Simulation summary

Within r2SCAN+U, Li₂CaPuCl₈ (space group P1̄) is found to have a number of 6d electrons per plutonium atom in filled states of 2.2, a number of 5f electrons per plutonium atom in filled states of 4.8, a Pu 5f-band center vs. VBM (occupied states) of -1.56 eV, a number of 3p electrons per chlorine atom in filled states of 5.5 and a Cl 3p-band center vs. VBM (occupied states) of -1.25 eV.

Within r²SCAN, Y₆AgIn (space group I4/mmm) is found to have a number of 4d electrons per yttrium atom in filled states of 2.0, a centre of gravity of the occupied Y 4d states with respect to the Fermi energy of -1.04 eV, a number of 4d electrons per silver atom in filled states of 9.8, a centre of gravity of the occupied Ag 4d states with respect to the Fermi energy of -4.83 eV, a number of 5s electrons per indium atom in filled states of 1.2 and a centre of gravity of the occupied In 5s states with respect to the Fermi energy of -5.67 eV.

Within r²SCAN, Sc4MgCuGa2 (space group R-3m) is found to have a number of 3d electrons per scandium atom in filled states of 1.9, a centre of gravity of the occupied Sc 3d states with respect to the Fermi energy of -1.74 eV, a number of 3d electrons per copper atom in filled states of 9.7, a centre of gravity of the occupied Cu 3d states with respect to the Fermi energy of -3.37 eV, a number of 4s electrons per gallium atom in filled states of 1.3 and a centre of gravity of the occupied Ga 4s states with respect to the Fermi energy of -6.69 eV.

Within r2SCAN+rVV10, La₂NiBi₄ (space group P4̄m2) is found to have a number of 5d electrons per lanthanum atom in filled states of 2.2, a number of 4f electrons per lanthanum atom in filled states of 0.2, a centre of gravity of the occupied La 4f states with respect to the Fermi energy of -1.33 eV, a number of 3d electrons per nickel atom in filled states of 8.9, a centre of gravity of the occupied Ni 3d states with respect to the Fermi energy of -1.66 eV and a number of 6s electrons per bismuth atom in filled states of 1.7.